Formula & Symmetry & System & Method & Remark & Energy of defect formation with the Fermi level at the gap centre [eV] \\
\hline
barium calcium telluride (BaCaTe$_{4}$) & No. 125 & missing Ba atom, in the growth that favours it most & r²SCAN+rVV10 with HSE06 band edges & further charges may be stable & -0.14 \\
hexagonal GaTe & No. 194 & I substitutional on Te, in the growth that favours it most & r²SCAN+rVV10 with HSE06 band edges & further charges may be stable & 1.19 \\